Computed values

According to r2SCAN meta-GGA, CuInW2O8 in C2/c has an elastic constant C11 of 204 GPa, an elastic constant C12 of 91.5 GPa, an elastic constant C13 of 114 GPa, an elastic constant C22 of 169 GPa, an elastic constant C23 of 104 GPa and an elastic constant C33 of 276 GPa.
At the r2SCAN meta-GGA level, TbTl in Pm-3m shows a NN Tb–Tl separation of 3.27 Å.